DFT-PBE run on Cs4LiTiO4 [#82] finished: formation enthalpy = -1.87 eV atom⁻¹
DFT-PBE run on ThAu2Bi [#225] finished: formation enthalpy = -0.55 eV atom⁻¹
r2SCAN+rVV10 run on Hg2PdCl7 [#2] finished: formation enthalpy = -0.73 eV atom⁻¹
r2SCAN+U run on LuNiF7 [#4], nonmagnetic calculation finished: formation enthalpy = -2.79 eV atom⁻¹
r2SCAN+rVV10 run on Yb2Th8Co5Ni3 [#25] finished: formation enthalpy = -0.21 eV atom⁻¹
r2SCAN+rVV10 run on ordered InGa0.5Al0.5O3 [#187] finished: formation enthalpy = -2.32 eV atom⁻¹
r2SCAN+U run on Au2CrO6 [#68] finished: formation enthalpy = -0.73 eV atom⁻¹
r2SCAN+rVV10 run on PtBe5 [F-43m] finished: formation enthalpy = -0.47 eV atom⁻¹